First-principles data

* Al2O3 (R-3), Cd substituting for Al (site 2 of 3), 1 in 16: GGA-PBE unit-cell edge length a 4.888 Å, c-axis length 14.09 Å, mean dopant–neighbour distance over the 6 closest atoms 2.178 Å, atomic volume change ΔΩ/Ω0 5.527 %
* intermetallic AgCuIn4 (I422), Li at the Cu position (LiCu), 1-in-4 replacement: GGA-PBEsol unit-cell edge length a 6.763 Å, c-axis length 5.426 Å, mean dopant–neighbour distance over the 10 closest atoms 2.889 Å, atomic volume change ΔΩ/Ω0 1.069 %
* intermetallic ZrW2 (Fd-3m), neutral vacancy on the W sublattice (VW), 24-atom simulation cell, W-rich chemical potentials: GGA-PBE defect formation energy 4.1 eV
* AgTlTe (silver thallium telluride) (Pnma), (010) face, d_slab = 7.3 Å: GGA-PBEsol EA 4.0 eV